DFT results

We ran DFT-HSE06 on BaSc$_2$Si$_3$O$_{10}$ in P2$_1$/m and found that its high-frequency relative permittivity is 3.09, its n is 1.76, its birefringence is 0.039, its electronic zero-frequency reflectivity R(0) is 0.076 and its electronic polarisability is 19.5 Å³ per formula unit.

When Pb3O2(SO4) in Cmcm is calculated with r²SCAN and r²SCAN+rVV10 (remark: has imaginary modes), the high-frequency relative permittivity is 3.93, the n is 1.98, the birefringence is 0.071, the electronic zero-frequency reflectivity R(0) is 0.108, the electronic polarisability is 20.6 Å³ per formula unit and the highest infrared-active longitudinal optical mode frequency is 1167 cm^-1.

When ZnMnIn$_2$O$_6$ in R3 is calculated with r²SCAN+U and HSE06, the high-frequency relative permittivity is 5.11, the ε$_{ionic}$ is 10.6, the n is 2.26, the birefringence is 0.064, the electronic zero-frequency reflectivity R(0) is 0.150 and the electronic polarisability is 15.3 Å³ per formula unit.

When KAgCO$_3$ in Ibca is calculated with DFT-HSE06, the high-frequency relative permittivity is 3.05, the n is 1.75, the birefringence is 0.026, the electronic zero-frequency reflectivity R(0) is 0.074 and the electronic polarisability is 8.33 Å³ per formula unit.

We ran DFT-HSE06 on Sr3Al2N4 in Pnna and found that its high-frequency relative permittivity is 4.78, its n is 2.19, its birefringence is 0.023, its electronic zero-frequency reflectivity R(0) is 0.139 and its electronic polarisability is 18.8 Å³ per formula unit.

When MnInGaF$_6$ in P312 is calculated with DFT-HSE06, the high-frequency relative permittivity is 2.43, the n is 1.56, the birefringence is 0.001, the electronic zero-frequency reflectivity R(0) is 0.048 and the electronic polarisability is 11.5 Å³ per formula unit.

We ran DFT-r2SCAN on Ba$_4$Ti$_3$O$_{10}$ in Fmm2 and found that its high-frequency relative permittivity is 4.99, its ε$_{ionic}$ is 31.7, its n is 2.23, its birefringence is 0.058, its electronic zero-frequency reflectivity R(0) is 0.146 and its electronic polarisability is 32.4 Å³ per formula unit.

When YTa$_3$N$_6$ in P2$_1$/m is calculated with DFT-r2SCAN (remark: has imaginary modes), the high-frequency relative permittivity is 11.4, the n is 3.37, the birefringence is 0.310, the electronic zero-frequency reflectivity R(0) is 0.294, the electronic polarisability is 21.0 Å³ per formula unit and the highest infrared-active longitudinal optical mode frequency is 789 cm^-1.

We ran DFT-HSE06 on MnPF in P-1 and found that its high-frequency relative permittivity is 8.67, its n is 2.94, its birefringence is 1.883, its electronic zero-frequency reflectivity R(0) is 0.243 and its electronic polarisability is 8.22 Å³ per formula unit.

When BaI2 in P-62m is calculated with DFT-HSE06, the high-frequency relative permittivity is 4.10, the n is 2.02, the birefringence is 0.030, the electronic zero-frequency reflectivity R(0) is 0.115 and the electronic polarisability is 15.1 Å³ per formula unit.

When Ca$_3$MgS$_4$ in P4/mmm is calculated with DFT-r2SCAN, the high-frequency relative permittivity is 4.73, the n is 2.17, the birefringence is 0.003, the electronic zero-frequency reflectivity R(0) is 0.137, the electronic polarisability is 23.1 Å³ per formula unit and the highest infrared-active longitudinal optical mode frequency is 389 cm^-1.

When Ruddlesden-Popper Ba$_2$SnO$_4$ in I4/mmm is calculated with DFT-HSE06, the high-frequency relative permittivity is 3.81, the n is 1.95, the birefringence is 0.024, the electronic zero-frequency reflectivity R(0) is 0.104 and the electronic polarisability is 13.3 Å³ per formula unit.

We ran DFT-HSE06 on Ag$_3$SbO$_4$ in P4$_1$22 and found that its high-frequency relative permittivity is 5.01, its n is 2.24, its birefringence is 0.005, its electronic zero-frequency reflectivity R(0) is 0.146 and its electronic polarisability is 15.2 Å³ per formula unit.

We ran DFT-r2SCAN on LiScS$_2$ in R$\bar{3}$m and found that its high-frequency relative permittivity is 6.16, its ε$_{ionic}$ is 13.0, its n is 2.48, its birefringence is 0.338, its electronic zero-frequency reflectivity R(0) is 0.181 and its electronic polarisability is 10.8 Å³ per formula unit.

When Y$_2$MoO$_6$ in C2/c is calculated with DFT-r2SCAN, the high-frequency relative permittivity is 4.37, the ε$_{ionic}$ is 13.1, the n is 2.09, the birefringence is 0.077, the electronic zero-frequency reflectivity R(0) is 0.125 and the electronic polarisability is 14.5 Å³ per formula unit.

When WF$_5$ in C2/c is calculated with r²SCAN+U+rVV10 and HSE06, the high-frequency relative permittivity is 2.39, the ε$_{ionic}$ is 3.11, the n is 1.55, the birefringence is 0.110, the electronic zero-frequency reflectivity R(0) is 0.046 and the electronic polarisability is 6.21 Å³ per formula unit.

We ran r²SCAN and HSE06 on ZnCoON in P4/nmm and found that its high-frequency relative permittivity is 6.30, its ε$_{ionic}$ is 5.77, its n is 2.51, its birefringence is 0.250, its electronic zero-frequency reflectivity R(0) is 0.185 and its electronic polarisability is 7.22 Å³ per formula unit.

When NaCdSbS$_3$ in C2/c is calculated with DFT-r2SCAN, the high-frequency relative permittivity is 6.43, the ε$_{ionic}$ is 8.22, the n is 2.54, the birefringence is 0.130, the electronic zero-frequency reflectivity R(0) is 0.189 and the electronic polarisability is 21.8 Å³ per formula unit.

We ran DFT-r2SCAN on polar orthorhombic HfO$_2$ in Pca2$_1$ and found that its high-frequency relative permittivity is 4.70, its ε$_{ionic}$ is 17.0, its n is 2.17, its birefringence is 0.052, its electronic zero-frequency reflectivity R(0) is 0.136 and its electronic polarisability is 4.40 Å³ per formula unit. In experiments on HfO2 (phase not stated), the electronic permittivity is 4 (from refractive index squared) and the refractive index is 2.08 (at 480 nm).

We ran DFT-HSE06 on Mn$_2$VO$_9$ in P2$_1$ and found that its high-frequency relative permittivity is 4.61, its n is 2.15, its birefringence is 0.452, its electronic zero-frequency reflectivity R(0) is 0.133 and its electronic polarisability is 21.2 Å³ per formula unit.

When C$_{18}$H$_6$Mg$_3$O$_{12}$ in R$\bar{3}$ is calculated with r²SCAN and r²SCAN+rVV10, the high-frequency relative permittivity is 3.09, the ε$_{ionic}$ is 2.20, the n is 1.76, the birefringence is 0.367, the electronic zero-frequency reflectivity R(0) is 0.075 and the electronic polarisability is 36.4 Å³ per formula unit.

We ran r²SCAN and r²SCAN+rVV10 on Bi$_4$GeTe$_6$S in P$\bar{3}$m1 and found that its high-frequency relative permittivity is 24.3, its ε$_{ionic}$ is 141, its n is 4.93, its birefringence is 1.120, its electronic zero-frequency reflectivity R(0) is 0.439 and its electronic polarisability is 81.7 Å³ per formula unit.

We ran DFT-r2SCAN on MoSBr in F$\bar{4}$3m and found that its high-frequency relative permittivity is 7.53, its ε$_{ionic}$ is 0.70, its n is 2.74, its birefringence is 0.000, its electronic zero-frequency reflectivity R(0) is 0.217 and its electronic polarisability is 10.3 Å³ per formula unit.

When Li2GeF6 in P321 is calculated with DFT-r2SCAN, the high-frequency relative permittivity is 2.04, the ε$_{ionic}$ is 4.26, the n is 1.43, the birefringence is 0.013, the electronic zero-frequency reflectivity R(0) is 0.031 and the electronic polarisability is 5.67 Å³ per formula unit.

We ran DFT-r2SCAN on zircon-type ErPO$_4$ and found that its high-frequency relative permittivity is 3.12, its ε$_{ionic}$ is 5.33, its n is 1.77, its birefringence is 0.095, its electronic zero-frequency reflectivity R(0) is 0.077 and its electronic polarisability is 6.89 Å³ per formula unit. Measurements on it find a refractive index of 1.852 (at 589 nm, along c).

We ran DFT-HSE06 on AgBiCr$_2$O$_8$ in I$\bar{4}$ and found that its high-frequency relative permittivity is 5.93, its n is 2.43, its birefringence is 0.145, its electronic zero-frequency reflectivity R(0) is 0.174 and its electronic polarisability is 22.2 Å³ per formula unit.

We ran DFT-HSE06 on Na2ZnCl4 in Pnma and found that its high-frequency relative permittivity is 2.43, its n is 1.56, its birefringence is 0.031, its electronic zero-frequency reflectivity R(0) is 0.048 and its electronic polarisability is 13.5 Å³ per formula unit.

When the strontium scandium ruthenium oxide Sr2ScRuO6 in Fm-3m is calculated with r²SCAN and HSE06 (remark: has imaginary modes), the high-frequency relative permittivity is 5.20, the n is 2.28, the birefringence is 0.000, the electronic zero-frequency reflectivity R(0) is 0.152, the electronic polarisability is 17.7 Å³ per formula unit and the highest infrared-active longitudinal optical mode frequency is 803 cm^-1.

When cubic MgZrF$_6$ is calculated with DFT-r2SCAN (remark: has imaginary modes), the high-frequency relative permittivity is 1.96, the ε$_{ionic}$ is 3.44, the n is 1.40, the birefringence is 0.000, the electronic zero-frequency reflectivity R(0) is 0.028 and the electronic polarisability is 7.33 Å³ per formula unit.

When tetragonal NaBH$_4$ in P4$_2$/nmc is calculated with DFT-HSE06, the high-frequency relative permittivity is 2.45, the n is 1.56, the birefringence is 0.016, the electronic zero-frequency reflectivity R(0) is 0.048 and the electronic polarisability is 4.16 Å³ per formula unit. In experiments on NaBH4 (cubic, Fm-3m), the refractive index is 1.542 (at 589 nm).

When LaTaS$_4$ in I4$_1$/amd is calculated with r²SCAN and r²SCAN+rVV10 (remark: has imaginary modes), the high-frequency relative permittivity is 5.74, the n is 2.40, the birefringence is 0.250, the electronic zero-frequency reflectivity R(0) is 0.169, the electronic polarisability is 24.6 Å³ per formula unit and the highest infrared-active longitudinal optical mode frequency is 472 cm^-1.

We ran DFT-HSE06 on TlLuS2 in R-3m and found that its high-frequency relative permittivity is 6.45, its n is 2.54, its birefringence is 0.142, its electronic zero-frequency reflectivity R(0) is 0.189 and its electronic polarisability is 15.4 Å³ per formula unit.